DFT results

Crystal; Space group; System; Theory; Unpaired electrons (charge +1); Unpaired electrons (charge 0); Unpaired electrons (charge -1)
hexagonal yttrium oxysulfide; #164; sulfur antisite on the oxygen site (S_O); r²SCAN with HSE06 band edges; 1; 0.00; 1